[RPBE at r²SCAN's lattice] beta-Ga2O3 (space group C2/m), Be on Ga's site next to interstitial Li, charge 0, at a 4-fold site of Ga, Cs symmetry, local vibrational mode: the 2nd highest of 2, shared by the defect's Li and Be (remark: its lab check passed, but had no case like this): harmonic vibrational wavenumber = 916 cm^-1
[r²SCAN + harmonic transition-state theory] dititanium nitride (space group P42/mnm, no. 136), diffusion of interstitial B, direction of minimum diffusivity, lying in the (001) plane (remark: not checked against measurements; one saddle of the network is mostly a move of host atoms, with an assumed prefactor): log10 of the diffusion coefficient in m²/s at 100 °C = -43.6, log10 of the diffusion coefficient in m²/s at 400 °C = -27.5, log10 of the diffusion coefficient in m²/s at 800 °C = -20.1, diffusion E_a (local Arrhenius slope, 400 °C) = 2.67 eV, log10 D_0 (D_0 in m²/s, T = 400 °C) = -7.5
[LAK on r²SCAN geometries] a-InGaZnO4, O atom (neighbours Ga at 1.85 Å (which has 4 O), Ga at 1.85 Å (3 O), In at 2.14 Å (6 O); 2.84 Å from the defect) at an O vacancy holding one H (charge 0; as H on metal; the missing O was bonded to 1 In, 1 Ga and 2 Zn; nearest metals Ga at 2.0 Å, Zn at 2.2 Å, In at 2.3 Å, Zn at 2.4 Å and In at 3.5 Å) (remark: a learned potential made the glass; it may ionize in a larger cell; this form is never the stable one in HSE06): s-projected atomic spin population (PAW sphere) = 0.006 electrons, on-site p spin magnetisation within the PAW radius = 0.041 electrons
[DFT-PBEsol] RuAl (space group Pm-3m), adsorbed atomic O on the (110) surface, unreconstructed, with the step along [1-11], on the vicinal (5 4 -1) surface with terraces 10.9 Å wide, one O per 10.3 Å of step, with O at the step, bonded to 1 Al of the terrace, 1 Al of the step's foot and 1 Ru of the terrace: z − z(unrelaxed step edge) = -0.91 Å, lateral distance from the unrelaxed step edge (positive towards the lower terrace) = 2.78 Å, shortest O-Al interatomic distance = 1.85 Å